- N adatom on Pt(111): r²SCAN+rVV10 (remark: the program warned about an electronic state) nearest Pt neighbor distance at the minimum-energy binding site 1.93 angstrom, perpendicular height over the clean surface's highest atom, in the most favorable site 1.03 angstrom, atoms-in-molecules (AIM) charge at the lowest-energy site -0.64 e, magnitude of the Hirshfeld atomic spin population N↑ − N↓ of the adatom at the minimum-energy site 0.00 μB, energy of the hcp hollow relative to the fcc hollow 0.249 eV
- a single Mo adatom on one layer of pseudomorphic Pt on W(110): r²SCAN+rVV10 (remark: functionals disagree on its spin; the added element's arrangement is assumed) minimum adatom–Pt distance at the TS of the lowest-barrier hop 2.58 angstrom, elevation above the unadsorbed surface's outermost atom at the activated state of the easiest hop 2.19 angstrom, q_Bader(TS), lowest-barrier hop 0.59 e, abs(ms) of the adatom from Hirshfeld partitioning, saddle point of the lowest-barrier hop 3.87 μB
- single W adatom on 1 ML pseudomorphic Pt/Ru(0001): r²SCAN+rVV10 (remark: the added element's arrangement is assumed) nearest Pt neighbor distance at the minimum-energy binding site 2.36 angstrom, perpendicular height over the clean surface's highest atom, in the most favorable site 1.70 angstrom, atoms-in-molecules (AIM) charge at the lowest-energy site 0.97 e, magnitude of the Hirshfeld atomic spin population N↑ − N↓ of the adatom at the minimum-energy site 0.79 μB, energy of the hcp hollow relative to the fcc hollow -0.180 eV
- single Mo adatom on a coherently strained Pt bilayer on a substrate of Ir(111): r²SCAN+rVV10 (remark: functionals disagree on its spin; the added element's arrangement is assumed) minimum adatom–Pt distance at the TS of the lowest-barrier hop 2.46 angstrom, elevation above the unadsorbed surface's outermost atom at the activated state of the easiest hop 1.96 angstrom, q_Bader(TS), lowest-barrier hop 0.91 e, abs(ms) of the adatom from Hirshfeld partitioning, saddle point of the lowest-barrier hop 3.01 μB
- isolated Mo adatom on Cu(111) whose top layer contains Pt at a fraction of 1/4: r²SCAN+rVV10 (remark: the added element's arrangement is assumed) nearest Pt neighbor distance at the minimum-energy binding site 2.59 angstrom, perpendicular height over the clean surface's highest atom, in the most favorable site 2.10 angstrom, atoms-in-molecules (AIM) charge at the lowest-energy site 0.54 e, magnitude of the Hirshfeld atomic spin population N↑ − N↓ of the adatom at the minimum-energy site 4.09 μB